Computed values

* monoclinic Al3InAsSb3 (space group Cm, monoclinic): rSCAN (remark: doubtful: it includes the strain energy of another functional's geometry) energy of mixing ΔE_mix (reference states: In4AsSb3 and Al4AsSb3, both in space group I-42m) 3.161 meV atom⁻¹